Within r2SCAN+rVV10 on rescaled rev-vdW-DF2 geometries, a single Si_Mo defect on a site 2.3 Å under the stepped (321) surface of Mo (remark: the same calculation in rev-vdW-DF2 missed its lab check on pure metals) is found to have a reaction energy ΔE for host + Si(s) → Si-substituted host + Mo(s) of -0.41 eV and an energy of segregation from the corresponding site 4.0 Å deep to this site (negative if favorable) of 0.00 eV. fluorinated m-HfO2(-111) (18.3 F/nm²) with adsorbed O2 (non-dissociative adsorption, θ = 0.76 nm⁻²) was studied in RPBE-D3//r2SCAN+rVV10 (remark: not checked against measurements; the surface is metastable, as it has a lower form), where its E_ad (negative values indicate attraction to the surface) equals -0.05 eV. a 5-layer stack of WSe2 in AbA BcB CbC AcA CbC stacking (registry given bottom first, anions in caps) was studied in optB86b-vdW (remark: not checked against measurements), where its change in average atomic-site electrostatic potential from layer 1 to layer 2 (numbered from the bottom up) equals -40.3 mV, its change in average atomic-site electrostatic potential from layer 2 to layer 3 (numbered from the bottom up) equals 0.0 mV, its change in average atomic-site electrostatic potential from layer 3 to layer 4 (numbered from the bottom up) equals 48.6 mV and its change in average atomic-site electrostatic potential from layer 4 to layer 5 (numbered from the bottom up) equals -57.2 mV. An O atom (neighbours Zn at 1.92 Å (which has 4 O), In at 2.03 Å (6 O), In at 2.13 Å (6 O); 3.4 Å from the defect) at an O vacancy (charge 0; the missing O was bonded to 2 In and 2 Zn; nearest metals In at 1.3 Å, In at 1.8 Å, Zn at 2.3 Å, Zn at 2.7 Å and Ga at 3.5 Å) in amorphous In-Ga-Zn oxide (In:Ga:Zn = 2:1:1) was studied in r2SCAN with half a core hole (remark: such values missed their lab check; a learned potential made the glass; includes a lasting rearrangement of the glass), where its shift in the O K-edge absorption threshold with respect to the same atom without the defect equals -0.57 eV and its O K-edge NEXAFS centroid shift referenced to the same atom without the defect equals -0.16 eV. Lu4Ni13C4 [Cmmm] (r2SCAN structure, axes c < a < b) was studied in LAK + Boltzmann transport with a constant relaxation time (remark: the same calculation in r2SCAN missed its lab check on Hall coefficients for a constant mean free path; a component's sign depends on the scattering that is assumed), where its normal Hall coefficient at 295 K (low field along a, negative for n-type conduction) equals 3.19 ×10⁻¹⁰ m³/C, its ordinary low-field Hall coefficient R_H for B ∥ b at 295 K (negative for electrons) equals 10.5 ×10⁻¹⁰ m³/C, its low-field ordinary R_H (295 K, H ∥ c) equals 1.19 ×10⁻¹⁰ m³/C and its ordinary Hall effect (OHE) coefficient averaged over orientations at 295 K (weak field, negative for electrons) equals 4.96 ×10⁻¹⁰ m³/C. Within r2SCAN-D4//ωB97X-D3(BJ), gaseous CF2=CH⁺ (triplet, cation of: 2,2-difluorovinyl radical) (remark: a ground state's spin is unsure) is found to have an E_el(S = 0) − E_el(S = 1) of 0.19 eV. Ge–Ge bond oxidation in GeH(GeH3)(OH)-GeH3 (a germanium cluster model) by H2O2 in aqueous solution (reactants plus 3 explicit H2O, etchant conc. 1 M, multistep oxidative route) was studied in ωB97M-V/SMD//B3LYP-D4 (remark: this method missed its lab check), where its Gibbs free energy of the reactant complex relative to the separated reactants at 25 °C equals 21.3 kJ/mol, its ΔG‡(TS1) relative to separated reactants (Ge–O formation + 2 H transfers, 25 °C) equals 107.6 kJ/mol, its free energy ΔG of the reaction intermediate referenced to infinitely separated reactants (adduct, 25 °C) equals 99.4 kJ/mol, its free energy of the second transition state (formation of the Ge-O bond with cleavage of the Ge-Ge and O-O bonds) with respect to the isolated reactants at 25 °C equals 150.3 kJ/mol and its G_rel of the product complex (25 °C, reference: infinitely separated reactants) equals -356.4 kJ/mol. Within r²SCAN, a Ga atom (bonded to 5 O; to 6 O without the defect; 2.16 Å from the defect) at an O vacancy holding one H (charge -1; as H on metal; the missing O was bonded to 4 Ga; nearest metals Ga at 1.7 Å, Ga at 2.0 Å, Ga at 2.2 Å, Ga at 2.2 Å and Ga at 3.3 Å) in amorphous In-Ga oxide (In:Ga = 1:2) (remark: such values missed their lab check; a learned potential made the glass; it may ionize in a larger cell; metals trap two of the electrons, and in HSE06 such forms are almost never as stable as charge +1) is found to have a ⁷¹Ga quadrupolar coupling constant C_Q of -18.5 MHz and an asymmetry parameter η of the electric field gradient tensor of 0.57. Within HSE, Te on S's site in free-standing monolayer GaS (remark: such sites, shapes and spins missed their lab check) is found to have a M_tot (spin only, q = +1) of 1 μ_B, a nearest-neighbor Te–Ga distance in charge state +1 of 2.61 angstrom, a Bader charge of the Te atom in charge state +1 of -0.45 e, a M_tot (spin only, q = 0) of 0.0 μ_B, a nearest-neighbor Te–Ga distance in charge state 0 of 2.62 angstrom and a Bader charge of the Te atom in charge state 0 of -0.48 e. Within scalar-relativistic MP2, an isolated pair of neutral Mg and W atoms (lowest electronic state found, relative to the separate atoms) (remark: not checked against measurements; lacks spin-orbit coupling, which matters here) is found to have an energy relative to the separated atoms at R = 1 Å of 107.8 eV, an energy relative to the separated atoms at R = 1.1 Å of 71.70 eV, an energy relative to the separated atoms at R = 1.2 Å of 47.28 eV, an energy relative to the separated atoms at R = 1.3 Å of 31.32 eV, an energy relative to the separated atoms at R = 1.4 Å of 21.31 eV and an energy relative to the separated atoms at R = 1.5 Å of 14.98 eV. Within ωB97X-D3(BJ), gaseous NbF3 (name: niobium trifluoride) (remark: a ground state's spin is unsure) is found to have a harmonic vibrational frequency of mode 1 of 6 (ascending order) of 54 cm-1, a harmonic vibrational frequency of mode 2 of 6 (ascending order) of 118 cm-1, a harmonic vibrational frequency of mode 3 of 6 (ascending order) of 176 cm-1, a harmonic vibrational frequency of mode 4 of 6 (ascending order) of 594 cm-1, a harmonic vibrational frequency of mode 5 of 6 (ascending order) of 660 cm-1 and a harmonic vibrational frequency of mode 6 of 6 (ascending order) of 707 cm-1. Cl substituting for Co at the coincidence interface of Si-terminated CoSi2(111) with N-terminated wurtzite AlN(000-1) (Γ = 1/1.10 atoms/nm², 9:13 interface supercell, twisted by 13.9°, AlN lattice strained 0.7% and 0.7%) was studied in GGA-PBEsol (remark: not checked against measurements; an idealized interface, with no sites tried inside the AlN), where its energy of the solute at its most stable segregation site minus that on a substitutional site in bulk CoSi2 equals -1.47 eV. gaseous Ir(CO)3 (name: tricarbonyliridium) was studied in CCSD(T)//ωB97X-D3(BJ) (remark: not checked against measurements), where its IP_vert equals 7.89 eV, its adiabatic IE equals 7.60 eV, its electron affinity (vertical) equals 1.95 eV, its EA (adiabatic) equals 2.61 eV and its vertical detachment energy of the anion equals 3.49 eV. A surface Al atom (bonded to 6 Ni and 2 Al, and to 2 F of the adsorbate; 0.3 Å above the adsorbate-free surface's top heavy atom) beside reacted F2 (split into 2 × F (on Al)) on bare NiAl (110) substrate (at a coverage of 1.08/nm²) was studied in r2SCAN on r2SCAN+rVV10 geometries (remark: other products may be lower), where its Bader charge on Al in the ground state equals 1.97 e and its Bader charge of Al with the core hole (hole charge included) equals 0.98 e. the binding of HF to [MoOF4(HF)] in water to give [MoF6(H2O)] was studied in r2SCAN-D4/SMD//B3LYP-D4 with no outer waters (remark: not checked against measurements, and ωB97M-V/SMD's mean absolute error on binding constants is 8.1 log units), where its log K value for the reaction at 25 °C equals -11.2. Within r2SCAN with half a core hole, an O atom (neighbours In at 2.09 Å (which has 5 O), In at 2.12 Å (4 O), In at 2.23 Å (6 O), In at 2.47 Å (7 O); 2.52 Å from the defect) at an O vacancy (charge 0; the missing O was bonded to 3 In; nearest metals In at 1.8 Å, In at 1.9 Å, In at 2.5 Å, In at 3.2 Å and Zn at 3.5 Å) in a-InGaZnO (In:Ga:Zn = 2:1:2) (remark: such values missed their lab check; a learned potential made the glass) is found to have a shift in the O K-edge absorption threshold with respect to the same atom without the defect of -0.58 eV and an O K-edge NEXAFS centroid shift referenced to the same atom without the defect of -0.48 eV.